First-principles data

At the ωB97M-V with measured sublimation enthalpies and rev-vdW-DF2's formation energy of the solid level, the reaction Co(tmeda)Cl2(g) + 3 SiH3CH3(g) → CoSi2(s) + tmeda(g) + SiCl2(g) + 3/2 C2H2(g) + 15/2 H2(g) (tmeda: tetramethylethylenediamine) (remark: this method missed its lab check) shows a reaction enthalpy at 298 K of 5.09 eV.
At the ωB97M-V with measured sublimation enthalpies level, the reaction of WBr₅ vapor with 5 equiv of SiH(CH₃)₃ gas yielding solid tungsten, 5 equiv of SiBr(CH₃)₃ gas and 5/2 equiv of H₂ gas (remark: this method missed its lab check) shows a reaction enthalpy at 298 K of -5.28 eV.
At the ωB97M-V with measured sublimation enthalpies level, the reaction Cu(acac)2(g) + 2/7 (CH3)3CNH2(g) → Cu(s) + 2 CH3CHO(g) + 16/7 CH3CCH(g) + 2/7 CO(g) + 2/7 NO(g) + 5/7 O2(g) (acac: acetylacetonate) (remark: this method missed its lab check) shows a reaction enthalpy at 298 K of 8.57 eV.
According to CCSD(T) with measured sublimation enthalpies, the reaction Rh(acac)(CO)2(g) + 3 HCOOH(g) → Rh(s) + 10 CO(g) + 13/2 H2(g) (acac: acetylacetonate) has a reaction enthalpy at 298 K of 6.76 eV.
According to ωB97M-V with measured sublimation enthalpies, the reaction CoCp(CO)2(g) + 5/14 (CH3)3CNH2(g) → Co(s) + 15/14 CpH(g) + 5/14 CH3C(CH2)NH2(g) + 2 CO(g) (remark: this method missed its lab check) has a reaction enthalpy at 298 K of 0.49 eV.
According to ωB97M-V with measured sublimation enthalpies, the reaction Ru(hfac)2(CO)2(g) + 6 NH3(g) → Ru(s) + 6 HCN(g) + 6 CO(g) + H2(g) + 12 HF(g) (hfac: hexafluoroacetylacetonate) (remark: this method missed its lab check) has a reaction enthalpy at 298 K of 8.26 eV.
At the ωB97M(2) with measured sublimation enthalpies and rev-vdW-DF2's formation energy of the solid level, the reaction 2 Co(iPr-amd)2(g) + SiCl4(g) → Co2Si(s) + 4 CH3CH(CH3)NC(CH3)NC(CH3)CH3(g) + 4 HCl(g) (iPr-amd: N,N'-diisopropylacetamidinate) (remark: the same calculation in ωB97M-V missed its lab check) shows a reaction enthalpy at 298 K of 4.01 eV.
At the ωB97M-V with measured sublimation enthalpies level, the reaction Ni(CH2CHCH2)Cp(g) + 8 NH3(g) → Ni(s) + 8 HCN(g) + 13 H2(g) (remark: this method missed its lab check) shows a reaction enthalpy at 298 K of 12.72 eV.
At the ωB97M(2) with measured sublimation enthalpies and rev-vdW-DF2's formation energy of the solid level, the reaction 3/2 [Cu(Me-amd)]2(g) + 3 [Al(CH3)2Cl]2(g) → Cu3Al(s) + 3 Al(Me-amd)Cl2(g) + 2 Al(CH3)3(g) + 6 CH3(g) (Me-amd: N,N'-dimethylacetamidinate) (remark: the same calculation in ωB97M-V missed its lab check) shows a reaction enthalpy at 298 K of 8.78 eV.
At the CCSD(T) with measured sublimation enthalpies and rev-vdW-DF2's formation energy of the solid level, 5 Ti(N(CH₃)₂)4 + 9 SiH₂Cl₂ → Ti₅Si₃ + 6 SiHCl₃ + 20 CH₃NCH₂ + 16 H₂ (Ti₅Si₃ solid, all other species gaseous) shows a reaction enthalpy at 298 K of 22.56 eV.